First-principles data

- AlSbGa2Se4Te2 in R3m, no. 160, superlattice with 1/1 periodicity: PET-OMAD-S+D3(BJ) (machine-learned potential) V/N 24.8 Å³/atom
- ordered Sr0.5Ca0.5AgAs0.5P0.5 in P-3m1, no. 164, superlattice with 2/2 periodicity: MS2 (remark: doubtful: it includes the strain energy of another functional's geometry) ΔEf -0.75 eV atom⁻¹
- ordered InSe0.5S0.5, 2D sheet, 2L, θ = 180°, S atop Se: HSE06@PBE calculated bandgap 2.03 eV
- Hf2Sn in I4/mcm, no. 140: rVV10 DOS within ~0.4 eV of EF 0.453 states/eV per atom
- Nb2Al3Pt3 in Pmmm, 1 + 1 superlattice: r²SCAN V/N 15.6 Å³/atom
- NpAlGa in P6/mmm, no. 191, superlattice with 1/1 periodicity: GGA-PBEsol V/N 18.0 Å³/atom
- A15 vanadium-gallium: RPA@PBEsol (remark: doubtful: it includes the strain energy of another functional's geometry) ΔEf -0.22 eV atom⁻¹
- Ca2MgBeSb2H2 in P3m1, no. 156, superlattice with 2/2 periodicity: HSE ΔEf -0.59 eV atom⁻¹